Computed values

compound  case  method  remark  change in adsorbate binding energy from the clean surface (positive = weakened, negative = strengthened) [eV]
CH₂ on the dmpd-covered Ru(0001) surface (1.3 dmpd nm⁻²)  1.59 nm² cell, dmpd: 2,4-dimethylpentadienyl  rev-vdW-DF2  this method missed its lab check on clean surfaces; the clean surface's cell may differ in width  0.02
COOH/Ir(211) with 1.6 acac nm⁻² preadsorbed  1.82 nm² cell, acac: acetylacetonate  r2SCAN+rVV10//rev-vdW-DF2  the same calculation in rev-vdW-DF2 missed its lab check on clean surfaces; the layer has a lower arrangement that the search missed; the search may have missed a lower arrangement of the layer; the clean surface's cell may differ in width  -0.11
chd adsorbed on Rh(111) precovered with 1.9 (MeCp) per nm²  1.57 nm² cell, chd: 1,3-cyclohexadiene  optB88-vdW//rev-vdW-DF2  the same calculation in rev-vdW-DF2 missed its lab check on clean surfaces; the clean surface's cell may differ in width  0.19
Al(CH3)3 adsorbed on Mo(110) precovered with 2.9 (CH3)3CN per nm²  1.75 nm² cell  r2SCAN+rVV10//rev-vdW-DF2  the same calculation in rev-vdW-DF2 missed its lab check on clean surfaces; an adsorbed state may be short-lived; the clean surface's cell may differ in width  1.12